Simulation summary

| compound | case | functional | remark | shift of the onset of the O K-edge absorption (relative to the same atom without the defect) [eV] | shift of the centroid of the O K-edge absorption (relative to the same atom without the defect) [eV] |
|---|---|---|---|---|---|
| amorphous InGaZnO4 | O atom (neighbours Zn at 1.89 Å (which has 4 O), Ga at 1.97 Å (4 O), In at 2.37 Å (6 O), In at 2.37 Å (6 O); 1.89 Å from the defect) at an O vacancy (charge 0; the missing O was bonded to 1 In and 2 Ga; nearest metals Ga at 1.6 Å, Ga at 1.8 Å, In at 2.3 Å, Zn at 2.9 Å and Zn at 3.0 Å) | LAK with a full core hole on r2SCAN geometries | such values missed their lab check; a learned potential made the glass | -0.51 | -0.18 |